Crystal	Space group	Functional	Result	expt.
Ti2Ni2Sn	P42/mnm	r²SCAN	formation enthalpy -0.50 eV atom⁻¹	-
RbK2LuBr6	Pc	r²SCAN+rVV10	net spin moment 0.00 μ_B/atom	-
rhodium monoboride	Fm-3m	r²SCAN	net spin moment 0.00 μ_B/atom	-
metatelluric acid	P21/c	r²SCAN+rVV10	formation enthalpy -1.04 eV atom⁻¹	-
KTaS3	Cc	r²SCANh	cell volume per atom 27.1 A^3/atom	-
NiRe2O6	P21/c	r²SCAN	current spin polarization P (maximized over direction) 0.0 %; maximum altermagnetic spin splitting 0.00 eV; mean altermagnetic band splitting 0.000 eV; stabilization energy of the best altermagnetic state over the best non-altermagnetic state -8.3 meV per magnetic atom	-
K2C3O7	P21	r²SCAN	computed energy gap 4.86 eV	-
V(OH)2	C2/m	r²SCAN+rVV10	formation enthalpy -1.55 eV atom⁻¹	-
gadolinium oxybromide	P4/nmm	r²SCAN+rVV10	maximum local moment m_max 6.85 μB; Js 0.00 T; energy advantage of parallel spin alignment over the best alternative arrangement -5 meV per magnetic atom	-
K7As3	Amm2	HSE06	computed energy gap 0.66 eV	-
Na2CuBe3P3	R3m	r²SCAN+rVV10	modulus of rigidity 41.7 GPa; elastic modulus 103 GPa	-
α-calcium borohydride	Fddd	r²SCAN	ε_elec from r2SCAN 2.61	-
Han purple	P4/mmm	r²SCAN	energy advantage of parallel spin alignment over the best alternative arrangement -8.1 meV per magnetic atom	-
zinc aluminum telluride	Pc	HSE06	computed minimum vertical gap between the valence and conduction bands 2.50 eV	-
CuCdO2	C2	r²SCAN	formation enthalpy -0.92 eV atom⁻¹	-
B3 silver(I) bromide	-	HSEsol	computed minimum vertical gap between the valence and conduction bands 2.23 eV; mass density 5.30 g/cc	AgBr (Fm-3m): density 6.5 g/cm³ (298 K); AgBr (phase not stated): smallest direct gap 4.44 eV (4.2 K, exciton peak plus binding energy, optical absorption)